First-principles data

Within r2SCAN+rVV10, Li2HgSI2 [Cmc21, orthorhombic] is found to have a dNN(Hg–S) of 2.36 angstrom, a dNN(Li–S) of 2.47 angstrom and a dNN(Li–I) of 2.73 angstrom.